First-principles data

compound, space group, theory, remark, energy of mixing from Rb2I2BrCl and K2I2BrCl in the Cm structure [meV/atom]
KRbI2BrCl, P1, LDA, doubtful: it includes the strain energy of another functional's geometry, 3.402